First-principles data

Within r²SCAN, hexagonal zinc oxide (ZnO) (P63mc) (wurtzite structure, in compression along [0001], other stresses relaxed) is found to have an energy increase ΔE over the unstrained state at 0.8% compressive strain of 0.3 meV per atom, an energy increase ΔE over the unstrained state at 2% compressive strain of 2.1 meV per atom, an energy increase ΔE over the unstrained state at 4% compressive strain of 8.0 meV per atom, an energy increase ΔE over the unstrained state at 6% compressive strain of 16.9 meV per atom, an energy increase ΔE over the unstrained state at 8% compressive strain of 27.9 meV per atom and an energy increase ΔE over the unstrained state at 8.8% compressive strain of 32.6 meV per atom.